DFT results

compound	symmetry	functional	volume [Å³ per atom]
Cu27Se20	#81	r²SCAN+rVV10	18
LiHf7N8	#225	r²SCAN	11
Li2Pd13	#2	r²SCAN	15
SrPbGeO5	#15	r²SCAN	14